Si-I, N in an interstitial position, charge -1, C2 symmetry, local vibrational mode: the 2nd highest of 2 by HSE06 at r2SCAN's lattice → harmonic wavenumber for a supercell of 64 lattice sites with single-k-point sampling 689 cm⁻¹
amorphous SiO₂ slab bearing 4.1 OH per square nanometer of surface, band of the O-C stretch of CH3 bonded to O (mixed with the antisymmetric Si-O stretch of O bonded to two Si; the lower in wavenumber of 2 such; one mode per cell) at the reacting site after the step O-H* + SiPh(OMe)3 → O-SiPh(OMe)2* + MeOH, 1.5 nm² surface cell by PBEsol (remark: such values missed their lab check in r2SCAN+rVV10; one small patch, and a learned potential made the glass; the product may have lower forms) → ν̃_harm 1050 cm⁻¹
m-HfO₂, substitutional Nb on the Hf site paired with N in an interstitial position, charge 0, at a 3-fold site of O, C1 symmetry, local vibrational mode: the only one, mainly a stretch of O-N by HSE06 at r2SCAN's lattice (remark: its lab check passed, but had no case like this; the structure may be metastable in r2SCAN) → ν_harm 1002 cm⁻¹
β-Si₃N₄(0001) with surface densities of 6.0 nm⁻² for NH₂ and 6.0 nm⁻² for NH, band of the rock of CH3 bonded to C (mixed with the rock of CH2 bonded to C and N; the 3rd highest in wavenumber of 3 such; 2 modes per cell) at the reacting site after the step N-H* + Hf(NEtMe)4 → N-Hf(NEtMe)3* + HNEtMe, 1.5 nm² surface cell by r2SCAN+rVV10 (remark: such values missed their lab check in r2SCAN+rVV10; the product may have lower forms) → intensity-weighted harmonic frequency ΣI_iω_i/ΣI_i 794 cm⁻¹, harmonic vibrational frequency upon H-to-D isotopic substitution 595 cm⁻¹
OH-terminated α-Al₂O₃(0001) with 15.3 bridging OH nm⁻², band of the bend of OH bonded to two Al (one mode per cell) at the reacting site before the step O-MoF5* + H2O → O-MoF4(OH)* + HF (earlier: MoF6 binds at O-H and loses F as HF), 1.4 nm² surface cell by rev-vdW-DF2 (remark: such values missed their lab check in r2SCAN+rVV10; less sure, as it couples to atoms that were held) → ν̃_harm 874 cm⁻¹
monoclinic ZrO₂ in No. 14, substitutional C on the O site paired with substitutional Mg on the Zr site, charge +2, at a 3-fold site of O, C1 symmetry, local vibrational mode: the highest of 3, mainly a stretch of O-C by r2SCAN (remark: its lab check passed, but had no case like this) → ν_harm 1293 cm⁻¹, harmonic frequency with ¹³C substituted for ¹²C at the defect C atom 1263 cm⁻¹, harmonic frequency ω with an O atom 1.30 Å away from the defect's C labeled as ¹⁸O instead of ¹⁶O 1268 cm⁻¹
diamond (111) slab with every top-layer C capped by a single H, band of the symmetric Mo-O stretch of O bonded to Mo (one mode per cell) at the reacting site after the step C-H* + MoO2Cl2 → C-MoO2Cl* + HCl, 0.9 nm² surface cell by r2SCAN+rVV10 (remark: the product may have lower forms) → ν̃_harm 1017 cm⁻¹, harmonic vibrational frequency upon H-to-D isotopic substitution 1017 cm⁻¹